First-principles data

When the band of the Hf-O stretch of OH bonded to two Hf (mixed with the bend of OH bonded to two Hf; the higher in wavenumber of 2 such; one mode per cell) at the reacting site after the step O-H* + HfCl4 → O-HfCl3* + HCl on hydroxylated m-HfO2(-111) surface (OH coverage: 2.3 nm⁻² terminal, 2.3 nm⁻² bridging) (1.3 nm² per periodic cell) is calculated with rev-vdW-DF2 (remark: the product may have lower forms), the ⟨d⟩ of the stretching bonds is 2.059 Å.